Computed values

Within HSE06, Ca2Sn3O8 [R-3m] is found to have a calculated direct band gap of 4.38 eV.

Y2Ti3O8Cl2 [Pbcn, #60] was studied in r2SCAN, where its E_form equals -3.38 eV per atom.

The (100) surface of AcSb [Fm-3m] was studied in r2SCAN+rVV10, where its specific surface energy equals 0.64 J m-2.

Within r2SCAN, Zr4AlN2 [Cmcm, #63] is found to have a shear modulus of elasticity of 100 GPa and a Young's modulus (Y) of 250 GPa.

Within r2SCAN, Fe5Ni6Ge [Immm] is found to have a highest magnetic moment on any atom of 3.03 μ_B, a saturation magnetic polarisation Js of 1.54 T, a magnitude of the spin polarization at the Fermi level of 42 % and an energetic preference for ferromagnetism over the lowest-lying alternative ordering of 45 meV per magnetic atom.

In24RhAs7Se24 [Cm, #8] was studied in r2SCAN+rVV10, where its K0 equals 34 GPa.

Rb6PdGe2 [R-3m, #166] was studied in r2SCAN, where its cell volume per atom equals 40.7 Å^3/atom.

Within r2SCAN+rVV10, AgHg2AlS4 [I-42m, #121] is found to have a shear modulus of elasticity of 15 GPa and a Young's modulus (Y) of 42 GPa.